- Ti5SiN8 (space group F-43m, no. 216), (001) biaxial strain, ε∥ = +2%, ε⊥ = 0: DFT (PBEsol) hole conductivity effective mass (directional harmonic mean) 0.576 m_e
- Zn2Cd3Sn3O8 (space group P4mm, no. 99): DFT (LDA) (remark: doubtful: it includes the strain energy of another functional's geometry) formation energy -1.13 eV per atom
- ordered Cs0.5Rb0.5Cl0.75Br0.25 (space group P4mm, no. 99), (100) biaxial strain, ε∥ = +1.6%, ε⊥ = 0: B3LYP theoretical bandgap energy 5.98 eV
- rock-salt titanium carbide (space group Fm-3m, no. 225): DFT (LDA) density of states within about 0.2 eV of the Fermi energy 0.149 states/eV per atom, mean Fermi speed 5.525 10⁵ m/s